When gaseous GeF2I2 (name: difluorodiiodogermane) is calculated with r2SCAN-D4//ωB97X-D3(BJ) (remark: not checked against measurements; probably a little low, as the bonds to iodine come out too short), the vertical EA is 1.22 eV and the vertical detachment energy (VDE) of the anion is 3.37 eV.
We ran r2SCAN on substitutional phosphorus on the nitrogen site in β-silicon nitride (#176) (net charge 0, at the N lattice position having 3 Si atoms 1.73 to 1.74 Å away) and found that its average Bader charge of 2 Si atoms 3.4 Å from the defect center is 3.08 e, its average Bader charge of 2 Si atoms 4.2 Å from the defect center is 3.09 e and its q<sub>Bader</sub>(N) for one atom 4.8 Å from the defect center is -2.31 e.
When the copper–nitrogen complex (Cu<sub>i</sub>–N<sub>O</sub>) in quartz (silica) (#154) (charge +1, spin 1/2, about C1 symmetry, nucleus: O with 2 Si at 1.67 to 1.68 Å and 1 Cu at 1.93 Å, 1.93 Å from the atom with the most spin) is calculated with r2SCAN on HSE06 geometries, the ¹⁷O quadrupole coupling constant is 4.87 MHz and the spin-up minus spin-down electron count in the atom's Voronoi cell is 0.018 electrons.
We ran r2SCAN on diffusion of interstitial nitrogen in molybdenum (#229) (highest-energy TS for 3D migration, N neighbors: 4 Mo) and found that its d<sub>min</sub>(N-Mo) is 1.95 Å, its distance from N to the nearest ideal Mo lattice site is 1.76 Å and its N jump distance is 1.58 Å.
We ran r2SCAN+rVV10 on Hf<sub>0.5</sub>Zr<sub>0.5</sub>O<sub>2</sub> + 6.25 at.% Ge (cation basis), orthorhombic Pbca, antipolar (fully relaxed, single Hf<sub>15</sub>Zr<sub>15</sub>Ge<sub>2</sub>O<sub>64</sub> SQS) and found that its effective coordination number of O is 3.4 and its mean bond length at O sites is 2.120 Å.
When the ligand transfer F* + SiCl4 → Cl* + SiFCl3, which hands Cl to a top Al atom (originally bonded to 5 F) on α-AlF3(01-12) at its fivefold site (1.92 nm² cell) is calculated with r2SCAN+rVV10 (remark: this method missed its lab check on barriers; the ligand ends on another atom), the E<sub>a</sub>,overall (largest rise from any state to a later one, incl. desorption) is 0.50 eV.
When the aqueous equilibrium [Sn(OH)4(H2O)2] + H2O2 ⇌ [Sn(HO2)(OH)3(H2O)2] + H2O (ligand, in any protonation state: peroxide) is calculated with ωB97M-V/SMD//B3LYP-D4 with no outer waters (remark: not checked against measurements, and ωB97M-V/SMD's mean absolute error on binding constants is 8.1 log units), the log_10 K (25 °C) is -1.3 and the standard Gibbs free energy change for the reaction at 25 °C is 7.2 kJ/mol.
When F diffusion into the Si-terminated Mo<sub>3</sub>Si(110) surface (starting at the energetically preferred surface site and ending at the preferred site in the first 2.15 Å below the surface, 1.5 F atoms/nm²) is calculated with rev-vdW-DF2 (remark: not checked against measurements; the saddle leads to a state with a displaced host atom), the overall activation barrier E<sub>a</sub> (not ZPE-corrected) is 5.36 eV, the zero-point vibrational energy (ZPVE) correction to the barrier height is -0.02 eV and the prefactor of the rate constant at 300 °C is 2.4e+12 s⁻¹.
When gaseous ReO2Cl2 (name: dichlorodioxorhenium) is calculated with ωB97M-V without VV10//ωB97X-D3(BJ), the electric dipole moment is 0.56 D.
We ran one-shot HSE06 on r2SCAN+rVV10 orbitals and geometries on a slab model of the monoclinic HfO<sub>2</sub> (111) surface (P21/c, free-standing, 5 cation layers) (NH<sub>3</sub> coverage of 1 per 49 Å² on each side) (remark: this method missed its lab check; sensitive to the arrangement of H; the k-mesh can miss a band edge) and found that its average bulk-referenced IP of the two surfaces is 6.87 eV.
We ran LAK on r2SCAN geometries on an O atom (neighbours Ga at 1.80 Å (which has 4 O), Zn at 1.94 Å (4 O), In at 2.22 Å (6 O); 2.55 Å from the defect) at an O vacancy holding two H (charge +1; as two H on metals; the missing O was bonded to 2 In, 1 Ga and 1 Zn; nearest metals Ga at 1.7 Å, Zn at 2.0 Å, In at 2.6 Å, In at 2.9 Å and Ga at 3.1 Å) in amorphous InGaZnO4 of low density (5.53 g/cm³) (remark: a learned potential made the glass; the structure isn't a minimum in HSE06; this form is never the stable one in HSE06) and found that its l = 0 component of the spin population in the atom's PAW augmentation sphere is 0.003 electrons and its atomic p spin population (PAW sphere) is 0.041 electrons.
We ran rev-vdW-DF2 on the band of the C-H stretch of CH bonded to two C (the higher in wavenumber of 2 such; one mode per cell) at the reacting site after the step O-H* + Hf(MeCp)2Me(OMe) → O-Hf(MeCp)2(OMe)* + CH4 on hydroxylated α-Al<sub>2</sub>O<sub>3</sub>(0001) (15.3 bridging OH/nm²) (computational cell 1.4 nm² in area) (remark: the product may have lower forms) and found that its d<sub>avg</sub> of the bonds involved in the stretching mode is 1.089 Å.
When the reaction Zn* + 2 F* → ZnF2(g) at the added Zn atom (originally bonded to 5 F) on ZnF<sub>2</sub>(110) with a single ZnF<sub>2</sub> unit added (periodic surface cell, 1.65 nm² in area) is calculated with HSE06-D3(BJ)//r2SCAN+rVV10 (remark: not checked against measurements), the E<sub>des</sub>(etch product) is 2.16 eV.
When a C atom (bonded to 3 H and Si; one of 3 alike) of intact adsorbed SiMe3(OEt) on bare TiN(100) (coverage 0.86 per nm²) is calculated with r2SCAN on r2SCAN+rVV10 geometries, the ground-state Bader charge of C is -0.71 e and the range of initial-state C 1s core-level shifts among like atoms (max − min) is 0.09 eV.
We ran HSE06 on substitutional Cl on the O site in amorphous In-Zn-O (In:Zn = 2:1) (remark: a learned potential made the glass; not checked against measurements; some sites trap no further electrons; some of its traps are shallow in r2SCAN, and may ionise in a larger cell) and found that its spread (1σ) of the +1/-1 defect transition level over sites is 0.43 eV.
We ran r2SCAN ΔSCF on r2SCAN+rVV10 geometries on an O atom (bonded to C, and to 2 Ru of the surface) of intact adsorbed HCHO on bare Ru(0001) (coverage 0.99 per nm²) and found that its O 1s binding energy (referenced to the Fermi level, calibrated to one measured line) is 530.55 eV.
We ran RPBE + defect scattering theory on substitutional chlorine on the aluminum site in triniobium aluminide (#223) (remark: not checked against measurements; the lattice has imaginary phonons in one or more functionals; may not be converged with the cell's size; may depend on the cell's size) and found that its residual resistivity per atomic percent in the dilute limit is 52.0 μΩ cm per at.%.
When gaseous SiOF2 (name: difluorooxosilicon) is calculated with r2SCAN-D4//ωB97X-D3(BJ), the adiabatic ionization potential is 11.48 eV.
We ran HSE06 (relaxed in HSE06) on a V_O filled by two H in amorphous In-Ga-Zn-O, In:Ga:Zn = 2:1:2 (site-averaged) (remark: a learned potential made the glass; not checked against measurements) and found that its reaction energy of H<sub>2</sub> gas with the vacancy to fill it, per H atom, charge 0 empty and 0 filled, Fermi level at the conduction band edge (CBM), negative if favorable is 0.17 eV and its reaction energy of H<sub>2</sub> gas with the vacancy to fill it, per H atom, charge +2 empty and 0 filled, Fermi level at the conduction band edge (CBM), negative if favorable is 0.17 eV.
When an O atom (bonded to 1 In, 1 Ga and 2 Zn at 1.87 to 2.15 Å) in amorphous oxide with a metal composition of In:Ga:Zn = 3:1:2 (pristine, quenched model 1) is calculated with r2SCAN with semicore states (remark: such values missed their lab check; a learned potential made the glass), the C_Q (e²qQ/h) of ¹⁷O is 2.81 MHz.
When Tl on Si's site at the triple Shockley stacking fault (5,3) on (0001) in SiC (P63mc) (4H polytype, Zhdanov numbers counted towards the Si face, charge -1, relative to its hexagonal site in the bulk on the polar fault's lower-energy side) is calculated with HSE06 on r2SCAN geometries (VASP) (remark: not checked against measurements; uncertain by about 0.01 eV from the potential step across the fault), the segregation energy E<sub>seg</sub> (negative if favorable) in locally cubic stacking, 0.9 Å from the fault center on the anion-face side is 0.131 eV and the segregation energy in a hexagonally stacked layer 1.6 Å from the fault centre towards the cation face is 0.052 eV.
When a Si atom (bonded to 1 O at 1.64 Å, 1 H at 1.65 Å and 2 Si at 2.33 to 2.35 Å; bonded to the added H; 2.8 Å into the Si from the interface) at an O vacancy with added H (charge +1; 1.3 Å into the Si from the interface) in a stack of SiO<sub>2</sub>/Si(001) (model 2) is calculated with r2SCAN ΔSCF on HSE06 geometries (remark: atoms' shifts narrowly missed their lab check; one small model of the interface; the frozen core made Si's shifts 12% too large in test molecules), the Si 2p core-level binding-energy shift ΔE<sub>B</sub> from the average peak position inside the pristine silicon is 2.01 eV.
When the dissociation of adsorbed SiI<sub>2</sub> into adsorbed SiI and adsorbed I on the Si-terminated (021) surface of C49-TiSi<sub>2</sub> (indexed with a < c < b) is calculated with rev-vdW-DF2 (remark: this method missed its lab check; the saddle has no imaginary mode on a rigid slab), the transition-state energy relative to the gas-phase reactant is -2.36 eV.
When the reaction Mo((CH3)3CN)2N* → Mo((CH3)3CN)2* + N* on Mo/N-terminated β-Mo2N(001) is calculated with harmonic transition-state theory on rev-vdW-DF2 (remark: this method missed its lab check on barriers; the program warned about an electronic state), the log10 k<sub>f</sub>(200 °C) in s⁻¹ is 5.7, the log10 k<sub>f</sub>(300 °C) in s⁻¹ is 7.1, the log10 k<sub>f</sub>(400 °C) in s⁻¹ is 8.1 and the log10 of the reverse rate constant in s⁻¹ at 300 °C, per site at unit coverages is 0.4.